hexagonal Zr₂VRe₃ in P6₃/mmc, no. 194
functional: TPSS
calculated band gap: 0.00 eV

cubic Au₃Zn in Pm-3m, no. 221, (111) slab, slab thickness = 9.3 Å
functional: PBE
remark: doubtful: the k-mesh, or the interpolation on it, may be too coarse
density of states within about 0.2 eV of the Fermi level: 0.229 states/eV per atom